DFT results

When a neutral C interstitial defect (C_i) in Cr5B2Ge (I4/mcm) (32-atom simulation cell) is calculated with LDA, the density of states within about 0.4 eV of the Fermi level is 0.998 states/eV per atom.
When Y8Si3Ge5O28 (P1) is calculated with HSE06, the theoretical band gap is 6.14 eV.
When Hf2Mo2C3 (C2/m) is calculated with r2SCAN+rVV10, the density of states within about 0.2 eV of the Fermi level is 0.391 states/eV per atom.
When the (111) face of Mg6Ga2N (Fm-3m) (14.9 Å thick) is calculated with PET-OMAD-S (machine-learned potential), the surface energy is 0.68 J/m2.
When Ta substituting for Pd in PdSe2 (Pa-3) (1 in 8) is calculated with SCAN (remark: doubtful: it includes the strain energy of another functional's geometry), the substitution energy is -0.30 eV.
When Br substituting for Se (4-fold site) in LaMo6Se8 (R-3) (1 in 16) is calculated with MACE-MPA-0 (machine-learned potential), the substitution energy is 0.56 eV.
We ran HSE06 on a neutral Se vacancy (site 2 of 3) in Cd5ZnSe3Te3 (P3m1) (36-atom cell, from the pure elements) and found that its formation energy is 3.55 eV.
When Hg-site Cu (CuHg) (site 1 of 3) in Ag4Hg3Sn2Se9 (P1) (1-in-6 replacement) is calculated with SOGGA (remark: doubtful: it includes the strain energy of another functional's geometry), the substitution energy is 0.20 eV.
When SrRh2SiAs (I4mm) is calculated with HSE06, the density of states within about 0.2 eV of the Fermi level is 0.382 states/eV per atom.
When P-site Se (SeP) (next to 2 Al and 2 B) in AlB2P2As (C2) (1-in-12 replacement) is calculated with HSE06, the theoretical widest gap near the Fermi level is 0.576 eV, the theoretical gap between filled and empty levels is 0.576 eV, the net spin moment of the cell is 1 μB and the largest spin moment on one atom is 0.279 μB.
We ran PBEsol on Zr2In (Cmcm) and found that its bulk modulus is 108 GPa.
When ScHfRhCo (F-43m) is calculated with r2SCAN, the magnetic moment is 0.26 μB/atom.
We ran HSE06 on Cu-site Au (AuCu) (site 2 of 2) in MgCu2Zn10 (P-1) (1-in-4 replacement) and found that its substitution energy is -0.27 eV.
When a (110) film of Sr2PdCuAs4 (about 8 Å thick (on the ordered crystal's own axes), with Co for the outermost Pd) is calculated with BEEF-vdW, the theoretical band gap is 0.00 eV.
When Ge4S6SeTe (R3m) is calculated with PET-OMat-S (machine-learned potential), the volume is 21.6 Å³/atom.
In experiments on VO2 (P21/c), the work function is 4.81 eV. When the (110) surface of rutile VO2 (P42/mnm) (12.8 Å film) is calculated with PBEsol, the work function is 5.41 eV.
When Mn substituting for Sn in Ca6Sn2O (Fm-3m) (1 in 8) is calculated with DD-RSH-CAM (remark: doubtful: the k-mesh, or the interpolation on it, may be too coarse), the theoretical gap between filled and empty levels is 0.196 eV, the net spin moment of the cell is 1 μB and the largest spin moment on one atom is 4.516 μB.
When Pt-site Pd (PdPt) (next to 4 Co and 8 Fe) in Fe4CoPt3 (C2/m) (1-in-12 replacement) is calculated with HSE06 (remark: doubtful: the cells may differ in a second way, such as a distortion that only some of them made, so their differences needn't come from the stated change), the substitution energy is -0.37 eV.
We ran HSE06 on Hg-site Au (AuHg) (site 1 of 2) in CdHgSe2 (P1) (1-in-8 replacement) and found that its substitution energy is 1.66 eV.
We ran SOGGA on Ca6S5 (C2/m) and found that its formation energy is -1.92 eV/atom.
We ran M08-SO on a neutral vacant Se site (VSe) (site 3 of 3) in HgZn5Se3Te3 (P3m1) (36-atom simulation cell) and found that its theoretical widest gap near the Fermi level is 2.895 eV and its theoretical gap between filled and empty levels is 2.895 eV.
When Ag-site Pt (PtAg) in Ag2Cu3Al8 (Cmmm) (1-in-4 replacement) is calculated with r2SCAN+D3(BJ)-ATM, the substitution energy is -3.07 eV.
We ran r2SCAN+SOC on Au-site Zn (ZnAu) (next to 5 Au and 6 Cu) in Au6Cu5 (Immm) (1-in-18 replacement) (remark: doubtful: it includes the strain energy of another functional's geometry) and found that its substitution energy is -0.18 eV.
When the (100) face of Nb2Co2In (P4/mbm) (3.5 Å thick) is calculated with r2SCAN+SOC, the surface energy is 2.07 J/m2.